ethanethiol on the clean Ru(0001) surface, coverage 0.99 × 10¹⁴ cm⁻², molecular state
functional: r2SCAN+rVV10
remark: at best metastable, as a reacted form is lower in r2SCAN+rVV10
Q_Bader(adsorbate), net: 0.01 e
adsorption-induced work function change: -1.14 eV

CO adsorbed on CO-covered Mo(110) (initial coverage 8.9 per nm²), slab cell with a surface area of 1.12 nm²
functional: rev-vdW-DF2
adsorbate net charge from Bader charge analysis: -0.88 e
work function change upon adsorption, ΔΦ: 0.11 eV
highest adsorbate normal-mode frequency (harmonic approximation): 1453 1/cm